Calculated properties

Within r2SCAN meta-GGA, triclinic NbWB₂ (P1̄) is found to have an average volume per atom of 10.8 Å³/atom.

Within GGA-PBEsol, stannite Cu₂CdGeSe₄ (-1% isotropic strain within the (001) plane) is found to have a computed bandgap energy of 0.00 eV. When unstrained Cu2CdGeSe4 (α, stannite type, I-42m) is measured, the band gap is 1.2 eV.